Computed values

Q: What does DFT (PBEsol) give for AlGaAs$_2$ (No. 8)?
A: The mass per unit volume is 4.488 g cm⁻³, the average nearest-neighbour interatomic distance is 2.452 angstrom, the lattice parameter a is 14.88 angstrom, the length of lattice vector b is 4.001 angstrom, the unit-cell edge length c is 9.556 angstrom and the lattice parameter β (conventional cell) is 105.8 deg.

Task: estimate the DFT (PBEsol) result for Pb2ZrTiO6 (Pmm2) (started as Pm).
Answer: mass per unit volume 7.937 g cm⁻³, average nearest-neighbour interatomic distance 2.033 angstrom, lattice parameter a 4.007 angstrom, length of lattice vector b 7.933 angstrom, unit-cell edge length c 4.274 angstrom and minimum pair distance r$_{min}$ around Pb sites 2.469 angstrom

Q: What does r2SCAN meta-GGA give for In2Al2SbPAs2 (P1) (P1 order with 67% unlike pairs)?
A: The mass per unit volume is 4.636 g cm⁻³, the average nearest-neighbour interatomic distance is 2.490 angstrom, the lattice parameter a is 7.266 angstrom, the length of lattice vector b is 8.441 angstrom and the unit-cell edge length c is 10.27 angstrom.

Q: What does DFT (PBEsol) give for Sc3BSn (Pm-3m)?
A: The mass per unit volume is 4.509 g cm⁻³, the average nearest-neighbour interatomic distance is 2.491 angstrom, the lattice parameter a is 4.600 angstrom and the Sn-site bond length averaged over the 12 nearest neighbours is 3.253 angstrom.
As measured, Sc3BSn (Pm-3m) has a = 4.571 Å (antiperovskite).

Task: estimate the DFT (PBEsol) result for GaAlSb2 (P3m1).
Answer: mass per unit volume 4.877 g cm⁻³, average nearest-neighbour interatomic distance 2.656 angstrom, lattice parameter a 4.329 angstrom, unit-cell edge length c 7.136 angstrom and Sb-site bond length averaged over the 4 nearest neighbours 2.659 angstrom

Task: estimate the DFT-LDA result for MnCo$_2$O$_4$ (No. 141).
Answer: mass per unit volume 6.185 g cm⁻³, average nearest-neighbour interatomic distance 1.896 angstrom, lattice parameter a 5.645 angstrom, unit-cell edge length c 7.981 angstrom and Co-site bond length averaged over the 6 nearest neighbours 1.892 angstrom

Q: What does DFT (PBE) give for KRbFe4As4 (Cmmm)?
A: The mass per unit volume is 5.271 g cm⁻³, the average nearest-neighbour interatomic distance is 2.567 angstrom, the lattice parameter a is 5.281 angstrom, the length of lattice vector b is 14.63 angstrom, the unit-cell edge length c is 5.281 angstrom and the K-site bond length averaged over the 12 nearest neighbours is 3.555 angstrom.

Q: What does DFT (PBE) give for Ru$_4$GeSi (No. 187)?
A: The mass per unit volume is 10.09 g cm⁻³, the average nearest-neighbour interatomic distance is 2.507 angstrom, the lattice parameter a is 4.254 angstrom, the unit-cell edge length c is 5.301 angstrom and the mean first-shell distance at the Ru site is 2.715 angstrom.